First-principles data

## 4H-SiC (space group P63mc), Be on Si's site next to vanadium (V, which isn't a vacancy) on Si's site, 4H polytype, charge 0, spin 1/2, on the hexagonal site of Si and the quasi-cubic site of Si, about C1 symmetry, nucleus: C with 3 Si at 1.86 Å, with the most spin
r²SCAN on HSE06 geometries results
remark: in a test radical the isotropic part was over 25% off the all-electron value
isotropic ¹³C hyperfine coupling a: 102 MHz
axial ¹³C hyperfine coupling b (A∥ = a + 2b): 49.9 MHz

## C (space group Fd-3m), Hg on C's site, charge -1, spin 1/2, about C3v symmetry, nucleus: C with 4 C at 1.52 to 1.55 Å, 5.39 Å from the atom with the most spin, mean of 3 alike
DD-PBE0 on HSE06 geometries results
isotropic ¹³C hyperfine coupling a: 13.0 MHz
axial ¹³C hyperfine coupling b (A∥ = a + 2b): 1.51 MHz
net spin on the atom (in its Voronoi cell): 0.011 electrons